According to r2SCAN meta-GGA, a Si vacancy near the interface of SiO2 on relaxed Si0.75Ge0.25(001) (1.2 Å into the Si0.75Ge0.25 from interface 1, at a site bonded to 1 Ge + 1 O + 2 Si) (remark: one site in one model; shallow levels aren't counted; includes a wider rearrangement of the stack; its rebonding leaves an atom further out short of a bond) has a most stable defect charge state with the Fermi energy at the valence-band maximum of Si$_{0.75}$Ge$_{0.25}$ of 0.00 e and a stable charge q at the Si$_{0.75}$Ge$_{0.25}$ conduction-band edge Fermi level position of -1 e.